formula & symmetry & functional & enthalpy of formation [eV/atom] \\
\hline
Au3B2 & R-3c & vdW-DF-C09 & 0.50 \\
ordered Ti0.5Zr0.5WN2 & Amm2 & r²SCAN+SOC & -1.09 \\